DFT results

[PBEsol on HSE06 geometries] amorphous Al2O3 film on amorphous SiO2, O vacancy with added 2 H (charge +2; 1.8 Å into the amorphous Al2O3 from the interface; nearest its centre are O at 1.3 Å, H at 1.3 Å and Al at 1.9 Å) in a stack (remark: atoms' shifts narrowly missed their lab check; one small model of the interface; includes a wider rearrangement of the stack): defect-induced initial-state O 1s binding-energy shift for one atom 3.5 Å from the defect center (lower-valued of 2 site types at that distance) = 0.86 eV, defect-induced initial-state O 1s binding-energy shift for one atom 3.5 Å from the defect center (higher-valued of 2 site types at that distance) = 1.18 eV, initial-state Al 2p XPS shift produced by the defect at a single atomic site 3.5 Å from its center = 1.11 eV, initial-state O 1s XPS shift produced by the defect at a single atomic site 3.9 Å from its center = 1.05 eV, initial-state O 1s XPS shift produced by the defect at a single atomic site 4.0 Å from its center = 0.80 eV, initial-state Al 2p XPS shift produced by the defect at a single atomic site 4.3 Å from its center = 0.83 eV
[PBEsol on HSE06 geometries] amorphous SiO2 film on amorphous InGaZnO4, interstitial O (charge 0; 1.6 Å into the amorphous SiO2 from the interface; nearest its centre are O at 0.0 Å, O at 1.4 Å and Si at 1.7 Å) in a stack (remark: atoms' shifts narrowly missed their lab check; one small model of the interface): defect-induced initial-state O 1s binding-energy shift for one atom 2.7 Å from the defect center (higher-valued of 2 site types at that distance) = 0.13 eV, initial-state O 1s XPS shift produced by the defect at a single atomic site 2.8 Å from its center = 0.18 eV, initial-state Si 2p XPS shift produced by the defect at a single atomic site 3.1 Å from its center = 0.00 eV, initial-state O 1s XPS shift produced by the defect at a single atomic site 3.2 Å from its center = 0.06 eV, initial-state O 1s XPS shift produced by the defect at a single atomic site 3.3 Å from its center = 0.00 eV, initial-state Si 2p XPS shift produced by the defect at a single atomic site 3.5 Å from its center = -0.04 eV
[PBEsol on HSE06 geometries] SiO2 on the polar faces of 4H-SiC (model 4), regular C-C bond with added 2 F (charge +1; spin moment 1 μB; 0.1 Å into the 4H-SiC from the interface at the Si face (0001) of 4H-SiC; nearest its centre are F at 1.3 Å, C at 1.4 Å and C at 1.7 Å) in a stack (remark: atoms' shifts narrowly missed their lab check; one small model of the interface; the passivant doesn't stay bonded at the defect; a bond of the stack has broken; the named bond stays whole, and another breaks): defect-induced initial-state O 1s binding-energy shift for one atom 3.7 Å from the defect center (lower-valued of 2 site types at that distance) = 0.17 eV, defect-induced initial-state O 1s binding-energy shift for one atom 3.7 Å from the defect center (higher-valued of 2 site types at that distance) = 0.36 eV, initial-state Si 2p XPS shift produced by the defect at a single atomic site 3.7 Å from its center = 0.75 eV, initial-state C 1s XPS shift produced by the defect at a single atomic site 3.9 Å from its center = 0.45 eV, initial-state C 1s XPS shift produced by the defect at a single atomic site 4.0 Å from its center = 0.45 eV, initial-state Si 2p XPS shift produced by the defect at a single atomic site 4.0 Å from its center = 0.74 eV
[PBEsol on HSE06 geometries] amorphous ZrO2 on amorphous Al2O3, O vacancy (charge 0; 5.6 Å into the amorphous ZrO2 from the interface; nearest its centre are Zr at 2.3 Å, O at 2.3 Å and Zr at 2.3 Å) in a stack (remark: atoms' shifts narrowly missed their lab check; one small model of the interface): defect-induced initial-state O 1s binding-energy shift for one atom 2.9 Å from the defect center (lower-valued of 2 site types at that distance) = -0.06 eV, defect-induced initial-state O 1s binding-energy shift for one atom 2.9 Å from the defect center (higher-valued of 2 site types at that distance) = 0.05 eV, initial-state O 1s XPS shift produced by the defect at a single atomic site 3.0 Å from its center = 0.05 eV, initial-state O 1s XPS shift produced by the defect at a single atomic site 3.1 Å from its center = -0.03 eV, initial-state Zr 3d XPS shift produced by the defect at a single atomic site 3.1 Å from its center = -0.20 eV, defect-induced initial-state O 1s binding-energy shift for one atom 3.3 Å from the defect center (lower-valued of 2 site types at that distance) = -0.08 eV
[PBEsol on HSE06 geometries] amorphous Al2O3 film on amorphous InGaZnO4, O vacancy with added F (charge +1; 0.7 Å into the amorphous Al2O3 from the interface; nearest its centre are F at 0.0 Å, Al at 1.9 Å and Al at 1.9 Å) in a stack (remark: atoms' shifts narrowly missed their lab check; one small model of the interface; includes a wider rearrangement of the stack): defect-induced O 1s core-level binding energy shift (initial-state approximation, single atom at 2.8 Å from the defect centre, 3rd highest in value of 3 groups there) = 0.08 eV, defect-induced chemical shift of the oxygen 1s binding energy (initial state, one atom, 2nd highest value among 3 environments at 2.8 Å from the defect centre) = 0.14 eV, initial-state O 1s core-level shift (CLS) in binding energy due to the defect for a single atom at 2.8 Å from its centre (highest in value of 3 inequivalent sites there) = 0.54 eV, initial-state In 3d XPS shift produced by the defect at a single atomic site 2.9 Å from its center = 0.14 eV, initial-state Al 2p XPS shift produced by the defect at a single atomic site 2.9 Å from its center = 0.23 eV, defect-induced initial-state O 1s binding-energy shift for one atom 3.2 Å from the defect center (lower-valued of 2 site types at that distance) = 0.46 eV
[PBEsol on HSE06 geometries] SiO2 on Si0.75Ge0.25(001) biaxially strained to the Si lattice constant, Si dangling bond (backed by three Si) (charge -1; 0.5 Å into the Si0.75Ge0.25 from the interface; nearest its centre are Si at 0.0 Å, Si at 2.4 Å and Si at 2.4 Å) in a stack (remark: atoms' shifts narrowly missed their lab check; one small model of the interface; the alloy is an ordered stand-in): initial-state O 1s XPS shift produced by the defect at a single atomic site 4.1 Å from its center = -0.31 eV
[PBEsol on HSE06 geometries] amorphous HfO2 on amorphous InGaZn4O7, O vacancy (charge +2; 3.7 Å into the amorphous HfO2 from the interface; nearest its centre are O at 0.6 Å, Hf at 1.9 Å and Hf at 2.1 Å) in a stack (remark: atoms' shifts narrowly missed their lab check; one small model of the interface; includes a wider rearrangement of the stack; atoms move off their sites; the defect has rebonded away from its first site): initial-state O 1s XPS shift produced by the defect at a single atomic site 0.6 Å from its center = 0.74 eV, initial-state Hf 4f XPS shift produced by the defect at a single atomic site 1.9 Å from its center = 0.41 eV, initial-state Hf 4f XPS shift produced by the defect at a single atomic site 2.1 Å from its center = 0.10 eV, initial-state O 1s XPS shift produced by the defect at a single atomic site 2.3 Å from its center = 0.22 eV, initial-state Hf 4f XPS shift produced by the defect at a single atomic site 2.4 Å from its center = 0.22 eV, initial-state O 1s XPS shift produced by the defect at a single atomic site 2.5 Å from its center = 0.48 eV
[PBEsol on HSE06 geometries] orthorhombic Hf0.5Zr0.5O2(100) on amorphous SiO2, O vacancy with 2 Al in place of Zr and Hf beside it (charge -2; 0.8 Å into the orthorhombic Hf0.5Zr0.5O2 from the interface; nearest its centre are Al at 1.9 Å, O at 1.9 Å and Al at 2.2 Å) in a stack (remark: atoms' shifts narrowly missed their lab check; one small model of the interface; the alloy is an ordered stand-in; includes a wider rearrangement of the stack; atoms move off their sites): initial-state O 1s XPS shift produced by the defect at a single atomic site 2.9 Å from its center = -0.27 eV, initial-state O 1s XPS shift produced by the defect at a single atomic site 3.1 Å from its center = -0.28 eV, initial-state Si 2p XPS shift produced by the defect at a single atomic site 3.2 Å from its center = -0.45 eV, initial-state O 1s XPS shift produced by the defect at a single atomic site 3.5 Å from its center = -0.25 eV, defect-induced initial-state O 1s binding-energy shift for one atom 3.6 Å from the defect center (lower-valued of 2 site types at that distance) = -0.85 eV, defect-induced initial-state O 1s binding-energy shift for one atom 3.6 Å from the defect center (higher-valued of 2 site types at that distance) = 0.00 eV
[PBEsol on HSE06 geometries] amorphous HfO2 on amorphous InGaZnO4, interstitial H (charge +1; 1.0 Å into the amorphous InGaZnO4 from the interface; nearest its centre are H at 0.0 Å, O at 1.0 Å and O at 2.0 Å) in a stack (remark: atoms' shifts narrowly missed their lab check; one small model of the interface): initial-state O 1s XPS shift produced by the defect at a single atomic site 1.0 Å from its center = 1.75 eV, initial-state O 1s XPS shift produced by the defect at a single atomic site 2.0 Å from its center = 0.39 eV, initial-state Ga 2p XPS shift produced by the defect at a single atomic site 2.2 Å from its center = 0.61 eV, initial-state Zn 2p XPS shift produced by the defect at a single atomic site 2.3 Å from its center = 0.51 eV, initial-state Zn 2p XPS shift produced by the defect at a single atomic site 2.5 Å from its center = 0.34 eV, initial-state O 1s XPS shift produced by the defect at a single atomic site 2.8 Å from its center = 0.31 eV
[PBEsol on HSE06 geometries] amorphous HfO2 on amorphous InGa3Zn2O8, O vacancy with added 2 F (charge 0; 0.3 Å into the amorphous HfO2 from the interface; nearest its centre are F at 0.9 Å, F at 1.6 Å and In at 2.3 Å) in a stack (remark: atoms' shifts narrowly missed their lab check; one small model of the interface): initial-state O 1s XPS shift produced by the defect at a single atomic site 2.9 Å from its center = -0.03 eV, initial-state Hf 4f XPS shift produced by the defect at a single atomic site 2.9 Å from its center = -0.08 eV, defect-induced O 1s core-level binding energy shift (initial-state approximation, single atom at 3.0 Å from the defect centre, 3rd highest in value of 3 groups there) = -0.26 eV, defect-induced chemical shift of the oxygen 1s binding energy (initial state, one atom, 2nd highest value among 3 environments at 3.0 Å from the defect centre) = -0.04 eV, initial-state O 1s core-level shift (CLS) in binding energy due to the defect for a single atom at 3.0 Å from its centre (highest in value of 3 inequivalent sites there) = 0.13 eV, initial-state O 1s XPS shift produced by the defect at a single atomic site 3.3 Å from its center = -0.54 eV
[PBEsol on HSE06 geometries] monoclinic HfO2(001) on amorphous SiO2, O vacancy (charge -2; 2.5 Å into the monoclinic HfO2 from the interface; nearest its centre are Hf at 1.8 Å, Hf at 2.0 Å and Hf at 2.2 Å) in a stack (remark: atoms' shifts narrowly missed their lab check; one small model of the interface): defect-induced initial-state O 1s binding-energy shift for one atom 3.7 Å from the defect center (lower-valued of 2 site types at that distance) = -0.74 eV, defect-induced initial-state O 1s binding-energy shift for one atom 3.7 Å from the defect center (higher-valued of 2 site types at that distance) = -0.46 eV, initial-state Hf 4f XPS shift produced by the defect at a single atomic site 3.7 Å from its center = -1.05 eV
[PBEsol on HSE06 geometries] HfO2/SiO2 on Si(110), O vacancy (charge +2; 0.9 Å into the amorphous HfO2 from the SiO2/HfO2 interface nearest the channel's upper face; nearest its centre are Hf at 2.1 Å, O at 2.1 Å and O at 2.1 Å) in a stack (remark: atoms' shifts narrowly missed their lab check; one small model of the interface; includes a wider rearrangement of the stack): initial-state O 1s XPS shift produced by the defect at a single atomic site 3.5 Å from its center = 0.39 eV, initial-state Si 2p XPS shift produced by the defect at a single atomic site 3.6 Å from its center = 0.05 eV, initial-state O 1s XPS shift produced by the defect at a single atomic site 3.7 Å from its center = -0.06 eV, initial-state O 1s XPS shift produced by the defect at a single atomic site 3.8 Å from its center = -0.12 eV, initial-state Hf 4f XPS shift produced by the defect at a single atomic site 3.9 Å from its center = 0.54 eV
[PBEsol on HSE06 geometries] SiO2 on Si(001), regular Si-Si bond with added H (charge +1; 0.1 Å into the Si from the interface; nearest its centre are Si at 1.7 Å, Si at 2.0 Å and O at 2.1 Å) in a stack (remark: atoms' shifts narrowly missed their lab check; one small model of the interface; the passivant doesn't stay bonded at the defect; the named bond stays whole, and another breaks): initial-state O 1s XPS shift produced by the defect at a single atomic site 3.1 Å from its center = 0.36 eV, defect-induced initial-state O 1s binding-energy shift for one atom 3.2 Å from the defect center (lower-valued of 2 site types at that distance) = 0.30 eV, defect-induced initial-state O 1s binding-energy shift for one atom 3.2 Å from the defect center (higher-valued of 2 site types at that distance) = 0.76 eV, initial-state Si 2p XPS shift produced by the defect at a single atomic site 3.3 Å from its center = 0.34 eV, initial-state Si 2p XPS shift produced by the defect at a single atomic site 3.4 Å from its center = 0.33 eV, initial-state Si 2p XPS shift produced by the defect at a single atomic site 3.5 Å from its center = 0.50 eV
[PBEsol on HSE06 geometries] amorphous HfO2 film on amorphous In3GaZn2O8, O vacancy (charge 0; 4.0 Å into the amorphous In3GaZn2O8 from the interface; nearest its centre are O at 1.5 Å, In at 2.0 Å and Zn at 2.1 Å) in a stack (remark: atoms' shifts narrowly missed their lab check; one small model of the interface; includes a wider rearrangement of the stack; atoms move off their sites; the defect has rebonded away from its first site): defect-induced initial-state O 1s binding-energy shift for one atom 3.5 Å from the defect center (higher-valued of 2 site types at that distance) = 0.05 eV, defect-induced O 1s core-level binding energy shift (initial-state approximation, single atom at 3.6 Å from the defect centre, 3rd highest in value of 3 groups there) = 0.10 eV, defect-induced chemical shift of the oxygen 1s binding energy (initial state, one atom, 2nd highest value among 3 environments at 3.6 Å from the defect centre) = 0.31 eV, initial-state O 1s core-level shift (CLS) in binding energy due to the defect for a single atom at 3.6 Å from its centre (highest in value of 3 inequivalent sites there) = 0.45 eV, initial-state In 3d XPS shift produced by the defect at a single atomic site 3.6 Å from its center = 0.22 eV
[PBEsol on HSE06 geometries] amorphous HfO2 film on amorphous In2O3, O vacancy (charge 0; 1.3 Å into the amorphous In2O3 from the interface; nearest its centre are In at 1.8 Å, Hf at 2.3 Å and O at 2.4 Å) in a stack (remark: atoms' shifts narrowly missed their lab check; one small model of the interface): defect-induced initial-state O 1s binding-energy shift for one atom 2.8 Å from the defect center (lower-valued of 2 site types at that distance) = 0.25 eV, defect-induced initial-state O 1s binding-energy shift for one atom 2.8 Å from the defect center (higher-valued of 2 site types at that distance) = 0.35 eV, initial-state O 1s XPS shift produced by the defect at a single atomic site 2.9 Å from its center = 0.30 eV, defect-induced initial-state O 1s binding-energy shift for one atom 3.0 Å from the defect center (lower-valued of 2 site types at that distance) = 0.12 eV, defect-induced initial-state O 1s binding-energy shift for one atom 3.0 Å from the defect center (higher-valued of 2 site types at that distance) = 0.33 eV, initial-state O 1s XPS shift produced by the defect at a single atomic site 3.1 Å from its center = 0.21 eV
[PBEsol on HSE06 geometries] Al2O3 on the cation-terminated (001) face of In0.5Ga0.5As, Ga dangling bond (backed by two As and one O) with added OH (charge 0; 0.2 Å into the amorphous Al2O3 from the interface; nearest its centre are O at 0.6 Å, H at 1.0 Å and Ga at 1.4 Å) in a stack (remark: atoms' shifts narrowly missed their lab check; one small model of the interface; the alloy is an ordered stand-in): initial-state O 1s XPS shift produced by the defect at a single atomic site 3.3 Å from its center = -0.04 eV, defect-induced initial-state Al 2p binding-energy shift for one atom 3.3 Å from the defect center (lower-valued of 2 site types at that distance) = 0.01 eV, defect-induced initial-state Al 2p binding-energy shift for one atom 3.3 Å from the defect center (higher-valued of 2 site types at that distance) = 0.07 eV, initial-state Al 2p XPS shift produced by the defect at a single atomic site 3.6 Å from its center = 0.07 eV, initial-state In 3d XPS shift produced by the defect at a single atomic site 3.7 Å from its center = -0.04 eV, initial-state O 1s XPS shift produced by the defect at a single atomic site 3.9 Å from its center = 0.00 eV
[PBEsol on HSE06 geometries] (001)Ge/GeO2 structure, interstitial H (charge 0; spin moment 1 μB; 3.7 Å into the amorphous GeO2 from the interface; nearest its centre are H at 0.0 Å, O at 1.0 Å and O at 1.8 Å) in a stack (remark: atoms' shifts narrowly missed their lab check; one small model of the interface; the H stays a proton, with its electrons on the stack's own atoms): defect-induced initial-state O 1s binding-energy shift for one atom 3.6 Å from the defect center (lower-valued of 2 site types at that distance) = -0.16 eV, defect-induced initial-state O 1s binding-energy shift for one atom 3.6 Å from the defect center (higher-valued of 2 site types at that distance) = 0.06 eV, initial-state O 1s XPS shift produced by the defect at a single atomic site 3.9 Å from its center = -0.31 eV